DFT results

## orthorhombic HfO2 (Pbcn, nonpolar) doped with 3.12 cation% Gd and 1.56 anion% F, zero pressure, one Hf31GdO63F SQS
r²SCAN results
remark: not checked against measurements
min(a_pc, b_pc, c_pc): 4.925 Å
intermediate edge length of the pseudocubic cell: 5.232 Å
long-axis lattice parameter of the pseudocubic cell: 5.746 Å